DFT results

1. Li2CuVSe4 (space group P-42m, #111), temperature: 300: Boltzmann equation in r²SCAN isotropic average of the lattice thermal conductivity tensor at 300 K (Boltzmann transport, r2SCAN meta-GGA) 3.63 W m-1 K-1, smallest principal value of the lattice thermal conductivity tensor at 300 K calculated with the r²SCAN functional 1.98 W m-1 K-1, r2SCAN anisotropy ratio (max/min) of the lattice thermal conductivity κ_L at 300 K 3.5, mean phonon Γ/ω (r2SCAN, 300 K) 2.5 %, off-diagonal share of the lattice thermal conductivity at 300 K from r2SCAN Boltzmann transport 2.34 %
2. Ag3Sn5P6 (space group I-43m), temperature: 600, bands: hse06, carriers: holes, doping: 19: AMSET without the carriers' screening of phonons (r²SCAN's bands fitted to HSE06's, with spin-orbit coupling) μ_h (AMSET, 600 K) 45 cm²/(V s), μ_h (AMSET, 600 K, second-best axis) 45 cm²/(V s), ratio of POP to total scattering rate for holes in the pristine crystal at T = 600 K 86 %, polar optical phonon scattering rate of holes in the pure crystal at 600 K 47.0 per ps, hole mobility at p = 10¹⁹ cm⁻³ and 600 K (AMSET) 40 cm²/(V s), electrical conductivity σ computed with AMSET for 10¹⁹ cm⁻³ hole doping at 600 K 64 S/cm